* CaZn5Ga2 in Immm: r2SCAN meta-GGA Drude plasma frequency 5.86 eV, vF,rms 10.4 ×10⁵ m/s, resistivity–mean free path product (ρλ) 15.2 ×10⁻¹⁶ Ω m², minimum plasma frequency 5.37 eV, maximum Drude plasma frequency 6.28 eV, product of bulk resistivity and mean free path (ρ0λ) along the optimal axis 13.8 ×10⁻¹⁶ Ω m²
* Ga1 Ir4 Si3 Sr2 in P-4m2, no. 115: r2SCAN meta-GGA number of electrons in occupied 5d states per Ir atom 8.2, occupied Ir 5d band center relative to the Fermi level -3.20 eV, number of electrons in occupied 4s states per Ga atom 1.2, occupied Ga 4s band center relative to the Fermi level -7.10 eV, number of electrons in occupied 4p states per Ga atom 2.1, occupied Ga 4p band center relative to the Fermi level -4.00 eV